crystal	case	functional	remark	result
one Ir atom on free-standing monolayer 1H-WS2 with one W vacancy	at the transition state for passing through	r2SCAN+rVV10	-	deformation energy of the sheet 0.56 eV
one Ca atom on a substrate-free 1T-PtSe₂ single layer with an isolated Se vacancy in the upper atomic plane of Se	TS for passing through the sheet	r2SCAN+rVV10	-	deformation energy of the sheet 4.93 eV
single Pb atom on freestanding monolayer 1H-MoSe₂ with an O_Se substitutional defect in the upper face	TS for passing through the sheet	r2SCAN+rVV10	-	deformation energy of the sheet 6.47 eV
free-standing monolayer h-BN with a Stone-Wales defect and one adsorbed Ru atom	TS for passing through the sheet	r2SCAN+rVV10	the atom heals the defect	deformation energy of the sheet 0.96 eV
single Re atom on freestanding monolayer 1H-MoTe₂ with an O_Te substitutional defect in the upper face	TS for passing through the sheet	r2SCAN+rVV10	-	deformation energy of the sheet 5.18 eV
single Cs atom on freestanding monolayer 1H-WS₂ with one W and its six coordinating S atoms removed	TS for passing through the sheet	r2SCAN+rVV10	-	deformation energy of the sheet 0.28 eV
one Cl atom on free-standing monolayer h-BN with a four-atom hole (one N and its three neighbours) whose 6 rim atoms each carry one H	at the transition state for passing through	r2SCAN+rVV10	-	sheet deformation energy 0.65 eV; total magnetization 1 Bohr magnetons